First-principles data

1. CsRbTl$_2$Hg$_2$S$_4$ (No. 3): r²SCAN mean Cs–neighbor distance (8 nearest neighbors) 3.709 Å, mean Rb–neighbor distance (8 nearest neighbors) 3.680 Å
2. CsRb3Br8 (Cm): HSE mean Cs–neighbor distance (8 nearest neighbors) 3.711 Å, mean Rb–neighbor distance (8 nearest neighbors) 3.641 Å